crystal  space group  case  functional  remark  result
rhodium aluminide (RhAl)  #221  (100) face, outer planes as cut: Rh/Al/Rh/Al at depths of 0.0/1.5/3.0/4.5 Å  rev-vdW-DF2  not checked against measurements  work function 4.72 eV
Ru(0001) with 1 ML of H in fcc sites  -  F atom (in CHF; bonded to C) of reacted CF (turned into CHF (with H from the slab, on Ru)), θ = 0.99 nm⁻²  r2SCAN ΔSCF on r2SCAN+rVV10 geometries  its lab check passed, but had no case like this; other products may be lower  core-level F 1s binding energy (from the Fermi level, calibrated to one measured line) 684.97 eV
gas-phase dissociative ionization e⁻ + GaMe2(NEtMe) → GaMe2 + NEtMe⁺ (rearranged) + 2 e⁻  -  -  ωB97M-V//ωB97X-D3(BJ)  not checked against measurements  thermochemical threshold energy at 0 K 8.56 eV
silicon on gallium's site with extra hydrogen near the interface of amorphous SiO₂ on amorphous InGaZnO₄, model 2  -  at a depth of 4.2 Å in amorphous InGaZnO₄ from interface 1  HISS  one site in one model; not checked against measurements  passivation reaction energy (negative if exothermic) exchanging atoms with H2 molecules (Fermi level at mid-gap of amorphous InGaZnO4) -1.60 eV
clean (110) surface of IrO₂  -  etch step NF3(g) → F (on 1 Ir) + NF2 (on 1 Ir) (NF3 breaking its N-F bond), 1.20 nm² slab cell  RPBE//r2SCAN+rVV10  not checked against measurements; a structure isn't fully relaxed; its electronic state is in doubt  reaction energy (from the separated reactants to the product) -2.38 eV
the gas-phase dissociation SiMe3F → SiMe3 + F  -  -  ωB97M-V//ωB97X-D3(BJ)  not checked against measurements  bond dissociation energy at 0 K 6.93 eV
silicon–chlorine bond cleavage in Si(OH)₃-Cl by HF under aqueous conditions  -  explicit solvation by 3 extra waters, 1 molar etchant, direct channel, not via an adduct  DLPNO-CCSD(T)/CBS//B3LYP-D4 plus ωB97M-V/SMD solvation  this method missed its lab check  Gibbs energy of the reactant complex relative to the separated reactants (25 °C) 22.5 kJ/mol; Gibbs energy of the transition state relative to the separated reactants (Si-F forms, Si-Cl breaks and 2 H transfers, 25 °C) 54.1 kJ/mol; Gibbs energy of the product complex relative to the separated reactants (25 °C) -29.9 kJ/mol
gaseous B(OiPr)3  -  name: triisopropoxyborane  binary-encounter-Bethe (BEB) theory on Hartree-Fock orbitals with an ωB97M-V threshold  not checked against measurements  total electron-impact ionization cross section at 10 eV 0.00827 Å²; total electron-impact ionization cross section at 12 eV 0.404 Å²; total electron-impact ionization cross section at 15 eV 2.06 Å²; total electron-impact ionization cross section at 20 eV 7.96 Å²; total electron-impact ionization cross section at 30 eV 17.6 Å²; total electron-impact ionization cross section at 50 eV 26.5 Å²
gas-phase reaction HN(CH3)2 + SiF(OSiH3)3 → HF + Si(OSiH3)3(N(CH3)2)  -  second reactant: a molecular model of a fluoride; surface modeled: silica  PBE0-D3(BJ)//ωB97X-D3(BJ)  not checked against measurements  reaction enthalpy at 298 K 73.6 kJ/mol
a-In-Ga-O (In:Ga = 3:1) containing an O_i defect  -  peroxo species when q = 0, r(O–In) = 2.09, 2.23 Å and, for the partner atom, r(O′–In) = 2.20, 2.22 Å  DFT-r2SCAN  a learned potential made the glass; not checked against measurements, and a related check on crystals missed; the RPA puts such levels lower in energy; one site in one model  transition level below conduction band (0/-2) 0.39 eV
bare W(110) surface  -  reaction HfCp(NMe2)3 → C11H22HfN3* + H* (by C-H scission; HfCp(NMe2)3 = (cyclopentadienyl)tris(dimethylamido)hafnium) at a full inhibitor layer of butanethiol (bound by BuSH → C4H9* + S* + ½ H2; 2.7 per nm²), less one molecule per cell,, in-plane cell area 1.48 nm²  r2SCAN+rVV10  an unconfirmed saddle  reacting C-H distance at the transition state 1.50 Å; reacting H-W distance at the transition state 1.80 Å; reacting C-W distance at the transition state 2.33 Å
gas-phase dissociative ionization e⁻ + NiF(dmamp) → NiF + dmamp⁺ (rearranged) + 2 e⁻  -  dmamp: 1-dimethylamino-2-methyl-2-propoxo  B2GP-PLYP-D3(BJ)//ωB97X-D3(BJ)  not checked against measurements  thermochemical threshold energy at 0 K 8.93 eV
F-terminated amorphous Al₂O₃ (7.2 F nm⁻²)  -  C atom (in C2H6Ga; bonded to 3 H and Ga; one of 2 alike) of reacted GaMe3 (split into C2H6Ga (on F) and CH3 (on Al)), θ = 0.90 nm⁻²  HSE06 ΔSCF on r2SCAN+rVV10 geometries  its lab check passed, but had no case like this; one small patch, and a learned potential made the glass; the surface is metastable, as it has a lower form; other products may be lower  core-level C 1s binding energy (from the vacuum level of the adsorbate-free surface, calibrated to one measured line) 290.97 eV
gaseous RuF2Cl⁻  -  quintet, anion of: chlorodifluororuthenium  ωB97X-D3(BJ)  -  Ru-F distance (center to ligand) 1.998 Å; Ru-Cl distance 2.371 Å; Cl-Ru-F angle 120 degrees; F-Ru-F angle 120 degrees
gas-phase reaction Te(NEtMe)2 + NH3 → Te(NH2)(NEtMe) + HNEtMe  -  -  PBE0-D3(BJ)  not checked against measurements; the barrier from the reactants' complex may be much higher  activation enthalpy at 298 K (one step, from separated reactants) 61.3 kJ/mol; activation entropy at 298 K and 1 bar (one step, from separated reactants) -154 J/(mol K)
amorphous Si₂₈B₂₄N₅₄C₈H₁₀ cell representing SiBCN with 8 at.% H  -  reaction B-N + H2O → B-OH + H-N of one molecule with one B-N bond, cleaving one typical 1.49 Å bond, attacked B center with 2 N and 1 C ligands, leaving N linked to 1 B and 2 Si, angles to the bond at the leaving atom 104° and 129°  r2SCAN on r2SCAN+rVV10 geometries  the same calculation in r2SCAN+rVV10 missed its lab check on reaction energies; the glass is a bond-switching model; this glass's gap and easiest reactions may be those of defects  reaction energy (from the free gas and the empty glass, negative if favourable) -0.59 eV